Calculated properties

Task: estimate the r²SCAN result for V7Ta6 [R-3m, rhombohedral].
Answer: shear modulus 55 GPa and elastic modulus 151 GPa

Q: What does r²SCAN give for GaCu2Fe2 [R-3m, rhombohedral]?
A: The net spin moment is 1.09 Bohr magnetons per atom.

Q: What does r²SCAN give for the (111) surface of Pt7Rh16Ru [Cm, monoclinic]?
A: The E_surf is 2.51 J/m^2.

Task: estimate the HSE06 result for CoC2N4H2 (cobalt hydrogencyanamide) [Pnnm, orthorhombic].
Answer: calculated smallest direct gap 3.41 eV

Q: What does HSE06 give for BaSrCaWO6 [Cm]?
A: The net spin moment is 0.00 Bohr magnetons per atom.

Task: estimate the the study of a defect (r2SCAN, against HSE06's band edges, with one trapped carrier's self-interaction removed) result for F on O's site in AlTaO4 [Pbcn].
Answer: formation energy of the defect with the Fermi level at mid-gap, under growth conditions that favour it -0.81 eV and ΔH_f of the defect at E_F = E_VBM + E_g/2 on its energetically preferred site, in its most favorable growth limit -1.02 eV

Q: What does r²SCAN give for a dilute Ir solute in Fe2Co5 [C2/m]?
A: The Ir solution energy E_sol is 0.09 eV, the solution energy of Ir referenced to its chemical potential at saturation is 0.09 eV and the lattice volume change per dissolved iridium atom is 4.2 Å3.

Task: estimate the band alignment (HSE06, as a correction to r2SCAN+rVV10) result for the (010) surface of GaBiO3 [Pcca, orthorhombic] (remark: about 1.9 eV more on a face of like energy).
Answer: depth of the valence band edge below the water oxidation level at pH 7 with the HSE06 hybrid functional 0.07 eV

Q: What does r²SCAN give for Ti3CaO [Cmcm, orthorhombic]?
A: The V/N is 18.6 Å^3/atom.

Task: estimate the r2SCAN+rVV10 result for ZrAg2Cs2Te4 [C222, orthorhombic].
Answer: E_f -0.94 eV atom⁻¹

Q: What does r²SCAN give for Sc3AlN2 [P63/mmc]?
A: The E_f is -1.57 eV atom⁻¹.

Task: estimate the r2SCAN+rVV10 result for AlY3O [Pm-3m, cubic].
Answer: E_f -1.51 eV atom⁻¹

Task: estimate the r²SCAN result for the (001) surface of HfZr4C4 [I4/m].
Answer: E_surf 1.73 J/m^2

Task: estimate the HSE06 result for AuK5As2 [P63/mmc, hexagonal].
Answer: calculated VBM–CBM gap 1.06 eV

Task: estimate the r²SCAN result for VBO4 [I-4, tetragonal].
Answer: V/N 14.0 Å^3/atom

Task: estimate the r²SCAN result for the (10-11) surface of Al3BC [P63/mmc].
Answer: E_surf 1.95 J/m^2